When the reaction Si2H5* + H* → SiH2* + SiH4(g) (elimination from an adsorbed fragment; the group's SiH3 leaves with the other site's H) at two neighbouring rebonded atoms at a step's foot (Si-Si2H5 and Si-H) on otherwise H-covered Si(001)-2×1 with rebonded SB steps (4.73 nm² cell) is calculated with r2SCAN+rVV10, the change in activation barrier due to zero-point energy is -0.03 eV and the zero-point vibrational energy (ZPVE) correction to the reaction energy for forming the separated products is -0.04 eV.
We ran r2SCAN+rVV10 on the etch step (*O)SiF3 + HF(g) → *OH + SiF4(g) (HF breaking the last Si-O back bond, with a neighbouring group of the surface as the proton's relay; once the site has reacted with 1 HF) on α-quartz SiO2(0001) with 9.7 geminal silanols per nm² (1.44 nm² cell) and found that its ΔE$_{ZPE}$ for the barrier measured from the adsorbed state is -0.02 eV, its zero-point energy correction to the transition-state energy, relative to the separated reactants is 0.07 eV, its zero-point energy correction to the pre-reaction adsorption energy is 0.09 eV and its zero-point energy correction to the reaction energy, from separated reactants to separated products is 0.07 eV.